Computed values

DFT-r2SCAN predicts that silica (SiO2) (space group P3121) (α-quartz type, equibiaxial tensile strain in the (11-20) plane, relaxed along the plane normal) (remark: past the peak, where the crystal may have given way; past the first instability in r2SCAN) has an interatomic distance of the most elongated Si-O neighbor pair at 27% applied biaxial strain of 1.969 Å.